Pt(001) on Si-ended La2SiO5(010) (X1 oxyorthosilicate structure) was studied in r²SCAN+rVV10, where its equilibrium interfacial distance d0 equals 1.89 Å.

Within r²SCAN+rVV10, Pbcm PbO(100) on Fm-3m Na2Se(111) is found to have a work of separation W_sep of 0.23 J/m², a d_min (film–substrate) of 3.16 Å and an interfacial dipole energy of 0.27 eV.

the PtS₂/Mo₀.₇₅W₀.₂₅S₂ vdW heterojunction was studied in r²SCAN+rVV10, where its adhesion energy equals 16.08 meV/Å², its interlayer distance d equals 3.39 Å and its interface dipole potential step equals 0.005 eV.

crystalline TaTiN₂ on an a-HfSiO₄ substrate, with 4.5 O/nm² at the interface was studied in r²SCAN with HSE06 band edges (remark: a learned potential made the glass; doubtful), where its p-type SBH equals 3.665 eV.

Fe₃Si (110) on PbZrO₃ (001) was studied in r²SCAN+rVV10 with HSE06 band edges (remark: this method failed a lab check: a barrier's change between two metals on one substrate), where its n-type SBH equals 0.86 eV and its p-type SBH equals 2.68 eV.

Within r²SCAN+rVV10, a Pt (001) coating on baddeleyite-type HfO₂ (1̄11) (remark: this method failed a lab check: a work of adhesion's change between two substrates) is found to have a work of separation W_sep of 1.42 J/m², a work of adhesion (lesser of the work of separation and twice the metal surface energy) of 1.42 J/m² and a wetting angle θ of 116 deg.

the MoNi₄–Si (001) interface was studied in r²SCAN, where its interface energy equals -0.25 J/m².

Ca₃GeO (110) covered by hexagonal C (0001) was studied in r²SCAN+rVV10, where its d_min (film–substrate) equals 2.33 Å and its interfacial dipole energy equals 1.70 eV.

hexagonal MoS₂ (0001) covered by Rb₂Se (111) was studied in r²SCAN+rVV10, where its work of separation W_sep equals 0.28 J/m², its d_min (film–substrate) equals 3.55 Å and its interfacial dipole energy equals -1.63 eV.

Within r²SCAN+rVV10, a Pd (111) coating on Na₂O (111) (remark: this method failed a lab check: a work of adhesion's change between two substrates) is found to have a work of separation W_sep of 0.76 J/m², a work of adhesion (lesser of the work of separation and twice the metal surface energy) of 0.76 J/m² and a wetting angle θ of 127 deg.

Within r²SCAN+rVV10 with HSE06 band edges, AlInAs₂ (112) [zincblende (110)]/ScVO₄ (101) is found to have a valence band offset of AlInAs₂ with respect to ScVO₄ of 3.50 eV and a conduction band offset of AlInAs₂ with respect to ScVO₄ of 0.76 eV.

Within r²SCAN with HSE06 band edges, the Ta₅As₄–AlSb (001) interface (remark: this method failed its lab check) is found to have an n-type SBH of 0.96 eV and a p-type SBH of 0.61 eV.

Within r²SCAN+rVV10, a Ni (001) coating on VC (001) is found to have a work of separation W_sep of 3.59 J/m², a work of adhesion (lesser of the work of separation and twice the metal surface energy) of 3.59 J/m², a wetting angle θ of 77 deg and an equilibrium interfacial distance d0 of 1.05 Å.

Within HSE, I-42d CuGaSe2(101) on I-42d ZnSiAs2(101), fit 2 (remark: this method missed its lab check) is found to have a valence band offset of CuGaSe₂ with respect to ZnSiAs₂ of -0.58 eV and a conduction band offset of CuGaSe₂ with respect to ZnSiAs₂ of -0.90 eV.

trigonal Si₃N₄ (101̄0)/Ca₃AsN (100) was studied in r²SCAN+rVV10 with HSE06 band edges, where its valence band offset of Si₃N₄ with respect to Ca₃AsN equals -3.05 eV and its conduction band offset of Si₃N₄ with respect to Ca₃AsN equals 1.46 eV.

Within r²SCAN with HSE06's opening, amorphous SiO2/largely crystalline HfO2 with an oxide layer of 75% Ga and 25% Mo (remark: a learned potential made the glass) is found to have a calculated Eg(slab) of 3.572 eV.